| formula | symmetry | method | remark | E<sub>mix</sub> (ref. Ga<sub>2</sub>Se<sub>3</sub> and Ga<sub>2</sub>Te<sub>3</sub>, both C2/m) [meV per atom] |
|---|---|---|---|---|
| Ga2TeSe2 | Cm | r2SCAN+D3(BJ) | doubtful: the cell and its end members may not have kept one structure | 17.75 |